Simulation summary

BLYP gives Ti5MoN6 [C2/m] a N(E) within ~0.4 eV of EF of 0.459 states/eV per atom.